{"compound": "Ni₃Th", "space_group": "Cmcm", "method": "r2SCAN+rVV10", "mass density [g/cm^3]": 11.09, "crystal binding energy relative to isolated atoms [eV per atom]": 5.55, "DOS at the Fermi level [per eV per atom]": 0.94}
{"compound": "Ba8Sr8Y8Al5Si3O37N3", "space_group": "P1", "method": "r2SCAN", "B0 [GPa]": 105}
{"compound": "Pt₃Rh₄Mg₄Ge₆", "space_group": "Pm3̄n", "method": "r2SCAN", "formation energy per atom [eV per atom]": -0.67}
{"compound": "AlCaLiN₂(104) surface", "space_group": "P2₁/c", "method": "r2SCAN", "γ_surf [J m-2]": 1.01}
{"compound": "Mo₂GeCAs", "space_group": "P3m1", "method": "r2SCAN", "cell volume per atom [Å^3/atom]": 14.8}
{"compound": "Be3TeSe2", "space_group": "P3m1", "method": "DD-r2SCANH with spin-orbit coupling", "DD-r²SCANH direct–fundamental gap difference Eg,dir − Eg [eV]": 1.17}
{"compound": "Lu₂Ba₃O₅Cl₂", "space_group": "I4/mmm", "method": "r2SCAN", "elastic shear modulus [GPa]": 38, "tensile modulus [GPa]": 98}
{"compound": "ThSiSe", "space_group": "I4/mmm", "method": "r2SCAN", "magnetic moment per atom [μ_B/atom]": 0.00}
{"compound": "Ca₃TeSe₂(011̄2) surface", "space_group": "P3̄m1", "method": "r2SCAN+rVV10", "ionisation energy [eV]": 4.60}
{"compound": "V₆Ca₂Ba₈O₂₅", "space_group": "P3", "method": "r2SCAN", "magnetic moment per atom [μ_B/atom]": 0.00}
{"compound": "K13Ga19S32", "space_group": "P1", "method": "HSE06", "computed Eg^SOC [eV]": 3.36}
{"compound": "Cr₂MnO₄", "space_group": "Fd3̄m", "method": "r2SCAN", "mass density [g/cm^3]": 4.97, "energy relative to the most stable decomposition products [meV atom⁻¹]": -37, "crystal binding energy relative to isolated atoms [eV per atom]": 5.43, "measured": "density 4.97 g/cm³ (cubic, 293 K)"}
{"compound": "Se₂S₇", "space_group": "P3₁", "method": "r2SCAN+rVV10", "B0 [GPa]": 10}
{"compound": "K₁₆CoMo₇O₃₂", "space_group": "Pm", "method": "r2SCAN+U", "cell volume per atom [Å^3/atom]": 18.1}
{"compound": "InSr₇", "space_group": "Pnma", "method": "r2SCAN", "mass density [g/cm^3]": 2.93, "crystal binding energy relative to isolated atoms [eV per atom]": 2.03, "DOS at the Fermi level [per eV per atom]": 0.66}
{"compound": "LiAlC", "space_group": "F-43m", "method": "the study of doping limits (r2SCAN, against HSE06's band edges)", "p-type Fermi-level pinning energy above the valence-band maximum [eV]": 0.59, "upper limit of the Fermi level under n-type doping, measured down from the CBM [eV]": -0.31}